Calculated properties

crystal; case; method; remark; XPS chemical shift of In 3d5/2 from the substrate component [eV]
hydroxylated bixbyite In2O3(111), with 3.4 bridging OH per nm²; "surface In atom (bonded to 5 O; 1.5 Å below the adsorbate-free surface's top heavy atom) beside the adsorbed product of the step O-H* + GaMe3 → O-GaMe2* + CH4, coverage 0.56 per nm²"; HSE06 ΔSCF on r2SCAN+rVV10 geometries; "its lab check passed, but had no case like this; the product may have lower forms"; 0.55